When Li4TaNb3O12 (R3) is calculated with DFT (r2SCAN), the elastic constant (C11) is 214 GPa, the elastic constant (C12) is 61.1 GPa, the elastic constant (C13) is 72.3 GPa, the elastic constant (C33) is 251 GPa, the elastic constant (C44) is 66.0 GPa and the elastic constant (C14) is -8.1 GPa.